First-principles data

| Compound | Space group | Functional | Bulk modulus [GPa] |
|---|---|---|---|
| monoclinic SrLaGaSnO6 | No. 4 | r²SCAN | 171 |
| monoclinic NaPrSnSe3 | No. 5 | r2SCAN+rVV10 | 42 |
| orthorhombic caesium ferrate | No. 62 | r²SCAN | 26 |
| CsCuHg5As4Te4Se8 | I-4 | r2SCAN+rVV10 | 27 |